Calculated properties

formula	space group	case	functional	remark	result
Al₄Au₃GeLa₂	P4̄m2	neutral V_Al (site 2 of 3), supercell size: 30 atoms, reference: pure elements	DFT (r2SCAN)	-	ΔEf 2.18 eV
AlCCr₂	R3̄m	(112̄0)-oriented surface, film thickness 8.4 Å	DFT (r2SCAN)	-	density of states N(E) averaged over approximately EF ± 0.2 eV 0.430 states/eV per atom; electron spin polarization in an energy window around EF 41.73 %; maximum site-projected spin moment 2.721 Bohr magnetons
AlAs₂In₃Sb₂	R3m	Sn_In (next to 1 As and 3 Sb), substitution level 1/12	hybrid DFT (HSE06)	doubtful: it includes the strain energy of another functional's geometry	substitution energy E_sub 0.95 eV
CaNb₂O₆	C2/m	(010)-oriented surface, film thickness 5.7 Å	hybrid DFT (HSE06)	-	surface energy per unit area 0.95 J/m2
Cu2InBi2Se2O4	I4/mmm	Sn substituting for In, 1 in 4	r2SCAN+rVV10	doubtful: the cell's symmetry or starting geometry may have kept it from a lower structure	substitution energy E_sub 0.38 eV
wurtzite InP	P63mc	Ta substituting for In, 1 in 18	hybrid DFT (HSE06)	-	lattice constant a 4.162 angstrom; lattice parameter c 6.822 angstrom; mean dopant-site bond length (CN = 4) 2.465 angstrom; ΔV_atom/V_atom -0.375 %
ThCr2Si2-type Fe₂HoSi₂	I4/mmm	-	DFT-PBEsol	doubtful	density of states N(E) averaged over approximately EF ± 0.2 eV 1.621 states/eV per atom
LaPt	-	(110) film, about 13 Å thick, with Gd for the outermost La	DFT-PBEsol	-	work function Φ 3.63 eV